Calculated properties

| compound | space group | case | method | softest optical mode frequency at q = 0 (negative if unstable) [cm⁻¹] |
|---|---|---|---|---|
| MoRu | P-6m2 | at 2.5 GPa | rev-vdW-DF2 | 135.6 |
| ScCuSTe | Pmm2 | -1% strain applied along the [001] axis | DFT (PBEsol) | 85.45 |